| formula | space group | case | method | remark | result |
|---|---|---|---|---|---|
| Ce-Pd-In compound Ce2Pd2In | P4/mbm | - | DFT-PBEsol | - | V/N 22.2 Å³/atom |
| cerium nickel germanide CeNi2Ge2 | I4/mmm | (100) slab, film thickness 4.1 Å | PBEsol+SOC | - | WF 4.12 eV |
| La8As3PS4 | R-3m | - | DFT-r2SCAN | - | lattice parameter along the a axis 8.550 angstrom; lattice constant c 20.81 angstrom |
| Sn4GeSe10 | C2/m | sheet, 2 layers | DFT (LDA) | - | energy of cleavage 0.21 J/m2 |
| Cd4SeTe3 | Amm2 | - | PET-OMAD-S (machine-learned potential) | - | bulk elastic modulus 43 GPa |
| magnesium mercury zinc telluride MgHg3Zn2Te6 | P3m1 | substitutional gallium on the mercury site (Ga_Hg) (site 1 of 3), site fraction 1/9 | DFT-r2SCAN | - | lattice parameter along the a axis 4.526 angstrom; lattice constant c 22.19 angstrom; average bond length at the dopant site (4 nearest neighbors) 2.701 angstrom; volume change per atom -0.125 % |
| Ca-Ag-Cu compound CaAg2Cu9 | C2/m | neutral vacancy on the copper sublattice (V_Cu) (site 2 of 3), supercell size: 36 atoms | DFT-r2SCAN | - | N(E) within ~0.4 eV of EF 0.309 states/eV per atom |
| AuAsO4 | I-4 | (100) surface, 6.0 Å film | HSEsol+SOC | doubtful: it includes the strain energy of another functional's geometry | surface energy σ 0.46 J/m2 |
| Mo-Mn-Co compound MoMnCo2 | P4/mmm | neutral vacancy on the manganese sublattice (V_Mn), supercell size: 32 atoms | DFT-r2SCAN | doubtful | N(E) within ~0.4 eV of EF 0.910 states/eV per atom; spin polarisation near the Fermi level -24.18 %; net spin magnetisation per cell 12.68 μB; maximum local spin moment 3.009 μB |
| Au2AgZn | P4/mmm | - | DFT-r2SCAN | - | N(E) within ~0.2 eV of EF 0.259 states/eV per atom; average electron speed at the Fermi level 11.00 10⁵ m/s |
| Sc-Ir compound Sc5Ir3 | P63/mcm | neutral interstitial oxygen (O_i), 32-atom host supercell, Ir-rich regime | SevenNet-l3i5 (machine-learned potential) | - | formation energy E_f -4.12 eV |
| cementite-type Cr3C | - | - | r2SCAN+rVV10 | - | V/N 9.5 Å³/atom |
| lanthanum niobium oxide La6NbO12 | R-3 | substitutional calcium on the lanthanum site (Ca_La), site fraction 1/12 | PET-MAD-S 1.6 (machine-learned potential) | - | energy of substitution 4.32 eV |
| Cd4Mg2S3Se3 | P2/m | neutral interstitial fluorine (F_i), supercell size: 24 atoms | DFT-r2SCAN | - | theoretical ε(lowest unoccupied) − ε(highest occupied) 0.000 eV |
| MgBaAsF(100) | P4/nmm | film thickness 13.1 Å | DFT-PBEsol | - | electron affinity χ 2.37 eV |
| Hg2Cd3Se4Te | P1 | substitutional zinc on the mercury site (Zn_Hg) (next to 2 Se and 2 Te), site fraction 1/6 | PBEsol+D3(BJ) | doubtful: it includes the strain energy of another functional's geometry | energy of substitution -0.69 eV |